First-principles data

[r²SCAN + spin-orbit coupling] monoclinic Cd2Zn2TeSe3 in C2: intrinsic conductivity normalised by the relaxation time τ at 600 K = 3.7e-05 ×10¹⁸ per Ω m s, intrinsic conductivity normalised by the relaxation time τ at 900 K = 0.0032 ×10¹⁸ per Ω m s